Computed values

When the gas-phase reaction Ge(CH2Ph)Cl3 → GeCl3 + CH2Ph is calculated with a collision-limit estimate on CCSD(T)//PBE0-D3(BJ) (remark: not checked against measurements), the log10 k∞ (s⁻¹), upper bound, 200 °C is -12.1, the log10 k∞ (s⁻¹), upper bound, 300 °C is -6.5 and the log10 k∞ (s⁻¹), upper bound, 400 °C is -2.5.
When Al2O3 (space group R-3c) (corundum-type structure, in tension along [10-1-1], other stresses relaxed) is calculated with r2SCAN, the minimum acoustic wave modulus ρv_min² (8.8% strain in tension) is 30.3 GPa.